First-principles data

Ru(0001) with 6.0 Cl/nm² on the terrace, etch step *RuO3 + *Cl → RuO3Cl(g) (the Ru is an adatom, and takes Cl from the terrace), 1.01 nm² cell
functional: rev-vdW-DF2//r²SCAN+rVV10
remark: not checked against measurements
ΔE_reaction (product adsorbed, most stable form found): 0.40 eV

the reaction cyclo[C(CH2CH2)CHCHCHCH]* → cyclo[C(CHCH2)CHCHCHCH]* + H* on Mo(110)
functional: rev-vdW-DF2
remark: not checked against measurements
reaction energy with each species adsorbed separately: -0.88 eV